short-circuited CoSi₂/o-Hf₀.₅Zr₀.₅O₂/CoSi₂ heterostructure (polar Pca2_1 phase, Si-terminated electrodes, all layers (001)-oriented), 8 cation planes thick, ordered alloy, fluorite-type CoSi2 strained to fit the film, abrupt single-domain model, polarization counted from cubic fluorite, with 1/2 O added for each outermost cation at its top interface, polarized away from the top interface, at the interface that the polarization points away from by r2SCAN+rVV10 (remark: not checked against measurements; the electrode is strained by up to 5.1%) => N_contacts/A for Hf(film)–Si(electrode) 11.4 per nm², shortest Hf(film)–Si(electrode) distance 3.32 Å, interatomic distance averaged over Hf(film)···Si(electrode) contacts 3.36 Å